Simulation summary

When CaNiY (Cmcm, orthorhombic) is calculated with DFT (r2SCAN), the formation energy per atom is -0.22 eV per atom. We ran DFT (r2SCAN) on Cu13Ga2 (C2/m, monoclinic) and found that its formation energy per atom is -0.06 eV per atom. When Al4FeMn (P4/mmm, tetragonal) (double counting: fixed, kelvin: 600) is calculated with r2SCAN+DMFT at 600 K with a fixed double counting, paramagnetic, the energy gap from paramagnetic DMFT is 0.0 eV and the largest equal-time local moment ⟨m_z²⟩^(1/2) from dynamical mean-field theory (DMFT) is 2.16 μ_B. When the BeO2Zn (102) surface (I-42d, tetragonal) is calculated with DFT (r2SCAN), the surface energy is 1.31 J/m2.